Calculated properties

the gas-phase reaction TaF5(NCMe) → TaF5 + MeCN, NCMe: acetonitrile by ωB97M-V//PBE0-D3(BJ) (remark: not checked against measurements) -> reaction Gibbs free energy at 500 K and 1 bar 21 kJ/mol, reaction Gibbs free energy at 700 K and 1 bar -8 kJ/mol